zinc blende indium phosphide in F-43m, In_P defect, charge +1, spin 3/2, about Td symmetry, nucleus: P with 4 In at 2.54 to 2.56 Å, 4.24 Å from the atom with the most spin, mean of 12 alike; PBEsol on HSE06 geometries (remark: the isotropic part lacks core polarization; in a test radical the isotropic part was over 25% off the all-electron value); isotropic ³¹P hyperfine coupling a 20.5 MHz; axial ³¹P hyperfine coupling b (A∥ = a + 2b) 7.29 MHz
zinc blende gallium phosphide in F-43m, H_i-Si_Ga associate, charge +1, spin 1/2, about C3v symmetry, nucleus: P with 1 Si at 2.24 Å and 3 Ga at 2.38 to 2.41 Å, 4.31 Å from the atom with the most spin, mean of 3 alike; DD-PBE0 on HSE06 geometries (remark: this charge is never the stable one; the isotropic part lacks core polarization); isotropic ³¹P hyperfine coupling a 6.68 MHz; axial ³¹P hyperfine coupling b (A∥ = a + 2b) 7.52 MHz